wurtzite aluminum nitride [No. 186], Hf–vacancy complex (Hf_Al–Va_Al), charge -1, spin 1/2, about C1 symmetry, nucleus: Al with 4 N at 1.87 to 1.90 Å, 1.87 Å from the atom with the most spin by hybrid DFT (HSE06) (remark: the isotropic part lacks core polarization) -> principal ²⁷Al hyperfine value (smallest in size) -27.2 MHz, principal ²⁷Al hyperfine value (middle in size) -30.2 MHz, principal ²⁷Al hyperfine value (largest in size) -30.8 MHz
θ-alumina, Hf–vacancy complex (Hf_Al–Va_Al), charge 0, spin 1, on the Al site with 4 O at a mean 1.77 Å and the Al site with 4 O at a mean 1.77 Å, about Cs symmetry, nucleus: Al with 4 O at 1.75 to 1.79 Å, 3.17 Å from the atom with the most spin, mean of 2 alike by hybrid DFT (HSE06) (remark: the ground state is unsure; the isotropic part lacks core polarization) -> principal ²⁷Al hyperfine value (smallest in size) -1.26 MHz, principal ²⁷Al hyperfine value (middle in size) -1.87 MHz, principal ²⁷Al hyperfine value (largest in size) -2.15 MHz